* LaH3 (Fm-3m), (111) surface: PBE ionization potential 3.28 eV
* tetragonal ZrOS (#129), (0 0 1)-oriented surface: r²SCAN+D4 ionization potential 6.96 eV